Simulation summary

According to GGA-PBEsol, a sheet of Bi3SbTe6 (uniaxial strain of +0.5% parallel to the shortest primitive vector) has an energy relative to the unstrained cell of 0.103 meV/atom and a uniaxial stress, positive in tension of 0.265 N/m.
According to PET-MAD-S 1.6 (machine-learned potential), SnGe5N8 in Pm has a formation energy of -0.08 eV per atom.